Simulation summary

[r2SCAN meta-GGA] substitutional Si on a Cu site at the metastable Al-terminated θ-CuAl2(001)/N-terminated WC-type TaN(0001) coincidence interface, lowest-energy site, one solute atom per 1.08 nm², 3:15 surface unit cell match, twist angle 15°, TaN strain 0.1% and -3.7% (remark: an idealized interface, with no sites tried inside the TaN; the clean interface may be only metastable; a lower structure may exist): distance between the silicon solute and its closest copper neighbor = 2.30 Å, distance between the silicon solute and its closest aluminum neighbor = 2.55 Å, net atomic charge of the Si solute (Bader) = -1.65 e, Voronoi polyhedral volume of the Si solute atom = 14.2 Å³